Simulation summary

Crystal, System, Functional, Remark, Projected weight of the lowest-energy conduction band state on layer 2 from the bottom [%], Projected weight of the lowest-energy conduction band state on layer 3 from the bottom [%]
"3L MoS2/WS2/WS2 (bottom → top, AbA CaC AcA)", "sites lettered from the bottom, anions in capitals, strained to a common lattice", r2SCAN+rVV10, not checked against measurements, 0.00, 0.00
AbA CaC AbA-stacked MoSe2/WSe2/MoSe2 heterotrilayer, "sites lettered from the bottom, anions in capitals, strained to a common lattice", rev-vdW-DF2 with spin-orbit coupling, not checked against measurements, 44, 28